Calculated properties

Within r²SCAN, neutral v$_{\mathrm{N}}$ in ScTi$_2$N$_3$ (C2/m, #12) (N-rich limit) is found to have a formation energy of 3.5 eV.
Within r²SCAN, a neutral N vacancy in Zr3AgN (Cmcm) (N-rich) is found to have a formation energy of 4.8 eV.